{"formula": "an extra Na atom in amorphous SiOₓ with x = 1.75", "case": "Fermi level at mid-gap", "xc": "HSE06 on r2SCAN geometries", "remark": "not checked against measurements; the glass is a bond-switching model", "most stable charge state [e]": 1}
{"formula": "an extra Na atom in amorphous MgAl2O4", "case": "Fermi level at mid-gap", "xc": "r2SCAN+rVV10 on r2SCAN geometries", "remark": "not checked against measurements; a learned potential made the glass", "most stable charge state [e]": 1}